First-principles data

Crystal & System & Method & Remark & Core-level Ru 3d5/2 binding energy (from the Fermi level, calibrated to one measured line) [eV] & Core-level Ru 3d5/2 binding-energy shift (relative to the substrate's own line) [eV] \\
\hline
Ru(0001) with 1 ML of H in fcc sites & surface Ru atom (bonded to 2 H and 9 Ru, and to 2 C of the adsorbate; 0.2 Å above the adsorbate-free surface's top heavy atom) beside reacted C2H2 (turned into C2H3 (with H from the slab, on Ru)), coverage 0.99 per nm² & RPBE ΔSCF on r²SCAN+rVV10 geometries & other products may be lower & 280.00 & 0.00 \\